Compound & Symmetry & Case & Method & Result \\
\hline
Ga2HfTaN5 & P63mc & - & r²SCAN & density 8.60 g/cm³; energy above competing phases 157 meV/atom; cohesive energy 5.88 eV/atom; states at Fermi level 0.12 per eV per atom \\
Au2RuO5 & Imma & - & r²SCAN & density 8.34 g/cm³; energy above competing phases 42 meV/atom; cohesive energy 3.91 eV/atom \\
Mo$_6$CuTe$_8$ & P-1, No. 2 & no spin & r²SCAN & density 7.44 g/cm³; cohesive energy 3.94 eV/atom; states at Fermi level 0.456 per eV per atom \\
Ag$_3$Ge$_2$ & Imma, No. 74 & - & r²SCAN & density 7.94 g/cm³; energy above competing phases 21 meV/atom; cohesive energy 3.25 eV/atom; states at Fermi level 0.17 per eV per atom \\
HfGeS$_3$ & Pnma, No. 62 & - & vdW-DF-cx & density 5.21 g/cm³; energy above competing phases 2 meV/atom \\
Ta$_5$C$_3$ & Pbca, No. 61 & - & r²SCAN & density 14.85 g/cm³; energy above competing phases 35 meV/atom; cohesive energy 8.50 eV/atom; states at Fermi level 0.32 per eV per atom \\
Co$_6$Y$_5$CaC$_6$ & P-4m2, No. 115 & - & r²SCAN & density 5.44 g/cm³; cohesive energy 5.67 eV/atom; states at Fermi level 0.473 per eV per atom \\
ScLaC$_2$ & Pbam, No. 55 & - & r²SCAN+rVV10 & density 5.20 g/cm³; energy above competing phases 144 meV/atom; cohesive energy 6.29 eV/atom; states at Fermi level 0.36 per eV per atom \\